Computed values

(100) EuCoGe<sub>3</sub> surface (space group I4mm), t<sub>film</sub> = 6.4 Å | MACE-MPA-0 (machine-learned potential) | surface energy: 0.9 J/m^2
NiSiP2 (space group P3m1), (11-20) surface, 8.6 Å film | PET-OMat-S (machine-learned potential) | surface energy: 0.8 J/m^2
(110) MgHfPt<sub>2</sub>Sb<sub>2</sub> surface (space group I-42d), t<sub>film</sub> = 11.1 Å | PET-MAD-S 1.6 (machine-learned potential) | surface energy: 1.2 J/m^2
ZnSn4 (space group Ccce), (001) surface, 9.8 Å film | HSE06 (remark: doubtful: it includes the strain energy of another functional's geometry) | surface energy: 0.4 J/m^2
(100) La<sub>5</sub>In<sub>3</sub> surface (space group I4/mcm), t<sub>film</sub> = 12.7 Å | r²SCAN | surface energy: 1.0 J/m^2
(010) perovskite BiInO<sub>3</sub> surface (space group Pna2<sub>1</sub>), t<sub>film</sub> = 8.4 Å | r²SCAN | surface energy: 0.9 J/m^2
(110) LaYRuCu surface (space group F-43m), t<sub>film</sub> = 12.2 Å | SevenNet-l3i5 (machine-learned potential) | surface energy: 0.6 J/m^2
(010) AuAlS<sub>2</sub> surface (space group P2/c), t<sub>film</sub> = 10.6 Å | HSE06 | surface energy: 0.1 J/m^2
(0001) Cu<sub>3</sub>Si surface (space group P6<sub>3</sub>/mmc), t<sub>film</sub> = 10.2 Å | PBEsol+D3(BJ)-ATM | surface energy: 2.0 J/m^2
(100) Mg<sub>2</sub>IrSi<sub>2</sub> surface (space group P4/mbm), t<sub>film</sub> = 9.3 Å | HSE06 (remark: doubtful: it includes the strain energy of another functional's geometry) | surface energy: 1.7 J/m^2
(110) K<sub>2</sub>NiF<sub>6</sub> surface (space group Fm-3m), t<sub>film</sub> = 8.6 Å | r2SCAN+rVV10 | surface energy: 0.3 J/m^2
(001) BaMgS<sub>2</sub> surface (space group Pnma), t<sub>film</sub> = 6.9 Å | r²SCAN | surface energy: 0.6 J/m^2
(100) CdZn<sub>2</sub>SSe<sub>2</sub> surface (space group I-4m2), t<sub>film</sub> = 8.0 Å | HSE06 | surface energy: 0.3 J/m^2
W (space group Pm-3n), (110) surface, 8.0 Å film | PBEsol | surface energy: 3.9 J/m^2; vs lab value: W (bcc, Im-3m): mean surface energy 2.8 J/m²
(10-11) Pt<sub>3</sub>Ag<sub>2</sub> surface (space group R-3m), t<sub>film</sub> = 9.6 Å | PBEsol | surface energy: 1.8 J/m^2
(001) PdHg surface (space group P2<sub>1</sub>3), t<sub>film</sub> = 7.8 Å | HSE06 (remark: doubtful: it includes the strain energy of another functional's geometry) | surface energy: 0.7 J/m^2
(101) NbPt<sub>3</sub>Al<sub>2</sub> surface (space group P4/mmm), t<sub>film</sub> = 13.7 Å | r²SCAN | surface energy: 2.0 J/m^2
(100) Mg<sub>2</sub>Pd<sub>5</sub>Al surface (space group Pbam), t<sub>film</sub> = 10.8 Å | HSE06 (remark: doubtful: it includes the strain energy of another functional's geometry) | surface energy: 1.5 J/m^2
(10-10) V<sub>2</sub>W surface (space group P6<sub>3</sub>/mmc), t<sub>film</sub> = 4.2 Å | LDA (remark: doubtful: it includes the strain energy of another functional's geometry) | surface energy: 3.4 J/m^2
Nb4SbSe8 (space group F-43m), (001) surface, 10.6 Å film | PBEsol | surface energy: 0.4 J/m^2
(100) Ta<sub>5</sub>Mo<sub>2</sub> surface (space group I4/mmm), t<sub>film</sub> = 6.4 Å | EAM (force field) | surface energy: 2.4 J/m^2
Zr3Se (space group I-4), (100) surface, 11.0 Å film | PET-OMat-S (machine-learned potential) | surface energy: 1.3 J/m^2
(110) Sc<sub>5</sub>MnCu<sub>4</sub> surface (space group P4/mmm), t<sub>film</sub> = 9.0 Å | BEEF-vdW (remark: doubtful: it includes the strain energy of another functional's geometry) | surface energy: 1.3 J/m^2
(10-10) Hf<sub>2</sub>GaN surface (space group P6<sub>3</sub>/mmc), t<sub>film</sub> = 13.8 Å | HSE12 (remark: doubtful: it includes the strain energy of another functional's geometry) | surface energy: 2.6 J/m^2
(11-20) MgTi<sub>2</sub>C surface (space group R-3m), t<sub>film</sub> = 6.1 Å | PBEsol | surface energy: 2.3 J/m^2
(010) Pd<sub>2</sub>NiTe<sub>6</sub> surface (space group C2/m), t<sub>film</sub> = 4.0 Å | PBEsol | surface energy: 0.5 J/m^2
La3Pt3P2 (space group Cmcm), (010) surface, 11.0 Å film | rev-vdW-DF2 (remark: doubtful: it includes the strain energy of another functional's geometry) | surface energy: 1.2 J/m^2
(11-20) Cs<sub>2</sub>NaMnH<sub>6</sub> surface (space group P-3m1), t<sub>film</sub> = 6.2 Å | MS0 (remark: doubtful: it includes the strain energy of another functional's geometry) | surface energy: 0.2 J/m^2
K3Na2I5 (space group Immm), (010) surface, 3.4 Å film | r2SCAN+D3(BJ)-ATM | surface energy: 0.2 J/m^2
(110) Ti<sub>2</sub>Fe surface (space group I4/mmm), t<sub>film</sub> = 12.5 Å | rev-vdW-DF2 (remark: doubtful: it includes the strain energy of another functional's geometry) | surface energy: 2.2 J/m^2
Ca3Ag2Zn (space group Cmmm), (100) surface, 12.8 Å film | HSE06 (remark: doubtful: it includes the strain energy of another functional's geometry) | surface energy: 0.6 J/m^2
SnS (space group I4/m), (100) surface, 11.1 Å film | HSE06 | surface energy: 0.0 J/m^2